Q: What does DFT (r2SCAN) give for kesterite ZnAg<sub>2</sub>SiSe<sub>4</sub>?
A: The density is 5.38 g/cm³, the energy above competing phases is 6 meV/atom and the cohesive energy is 3.22 eV/atom.

Task: estimate the hybrid DFT (HSE06) result for Mg2ZnO3 (space group P-3m1).
Answer: calculated least direct gap 5.08 eV, density 4.75 g/cm³ and energy above competing phases 43 meV/atom

Q: What does DFT (r2SCAN) give for Ca5Al6O14 (space group Cmc21)?
A: The magnetic moment is 0.00 μB/atom.

Task: estimate the a hydrogen-like model (on r2SCAN+rVV10's band mass) result for Se at the Bi position in Bi<sub>2</sub>Ba<sub>4</sub>O (space group I4mm, tetragonal) (remark: a hydrogen-like estimate).
Answer: defect's donor level by HSE06, below the conduction-band bottom 0.01 eV and defect's deepest level by HSE06, from the nearer band edge 0.01 eV

Task: estimate the DFT (r2SCAN) result for V<sub>3</sub>IrIn<sub>12</sub>O<sub>28</sub> (space group Cm, monoclinic).
Answer: formation energy -1.87 eV/atom

Task: estimate the DFT (r2SCAN) result for a (10-2)-oriented Co<sub>2</sub>Tb<sub>4</sub>C<sub>3</sub> surface (space group P2/m, monoclinic).
Answer: surface energy 1.46 J/m2

Task: estimate the DFT (r2SCAN) result for HfOS (space group P2<sub>1</sub>3, cubic).
Answer: electronic permittivity by r2SCAN 6.52

Q: What does DFT (r2SCAN) give for Ti<sub>5</sub>Ba<sub>2</sub>O<sub>9</sub> (space group P4/mmm, tetragonal)?
A: The bulk modulus is 185 GPa.

Q: What does r2SCAN+rVV10 give for AuCu<sub>2</sub>AsTe<sub>4</sub> (space group I-42m, tetragonal)?
A: The density is 6.92 g/cm³, the energy above competing phases is 61 meV/atom, the cohesive energy is 3.15 eV/atom and the states at Fermi level is 0.22 per eV per atom.

Q: What does DFT (r2SCAN) give for a (201)-oriented Al<sub>2</sub>Ta<sub>3</sub>Si<sub>4</sub> surface (space group C2, monoclinic)?
A: The surface energy is 2.18 J/m2.

Task: estimate the DFT (r2SCAN) result for Al<sub>4</sub>NiSr (space group Cmcm, orthorhombic).
Answer: magnetic moment 0.00 μB/atom

Task: estimate the DFT (r2SCAN) result for RhSc<sub>3</sub>O (space group Cmcm, orthorhombic).
Answer: formation energy -1.71 eV/atom